Simulation summary

With DFT (r2SCAN), we obtain for orthorhombic ordered NiSn0.25Ge0.75 (Pmn21) a magnetic moment per atom of 0.00 μ_B/atom.

With DFT (r2SCAN), we obtain for orthorhombic Ba2ZnF6 (Cmce) a magnetic moment per atom of 0.00 μ_B/atom.

Calculations on perovskite KMgF3 with DFT (r2SCAN) yield an EST (hole) of 1.34 eV, a position of the hole polaron level relative to the valence band edge of 4.05 eV and an activation energy for hole hopping of 0.08 eV.

With vdW-DF-cx, we obtain for monoclinic ZrSe3 (P21/m) a calculated density of 5.85 g/cc, an E_compound − E_competing phases of -60 meV/atom and a DOS(EF) of 0.09 per eV per atom.

Calculations on Ru: the Ru(0001) surface with 3 N and 3 H added, and 1 Ru removed, structure 96cc04 with PBEsol yield an E − E_initial of -0.97 eV.

With effective-mass theory with HSE06 parameters and dopant level, we obtain for Si doped with 5.7×10¹⁴ cm⁻³ As under +0.11% strain a binding energy of 34.7 meV and an rms radial extent of 3.15 nm.

With LDA, we obtain for NbC/HfO2 (1.9 nm)/SiO2 (0.7 nm) with 3 N in the oxygen plane and 4 Ga in the contact plane a threshold voltage Vth of 0.626 V, a decimal logarithm of the gate-oxide leakage current density of -6.29 A/cm², an EWF of 4.83 eV and an ideal work of adhesion of 5.06 J m-2.

With DFT (r2SCAN), we obtain for the cubic MgPd3B(100) surface (Pm-3m) an E_surf of 1.19 J m-2.